Calculated properties

| crystal | space group | system | theory | formation enthalpy [eV] |
|---|---|---|---|---|
| ZrAu3NaTe4 | P-43m, no. 215 | neutral Zr on the Na site (Zr_Na), 36-atom simulation cell, with respect to the elemental phases | PET-OMat-S+D3(BJ) (machine-learned potential) | 1.89 |
| Al3Zn5La2 | P-4m2, no. 115 | neutral interstitial He (He_i), 30-atom simulation cell, with respect to the elemental phases | PBEsol | 1.77 |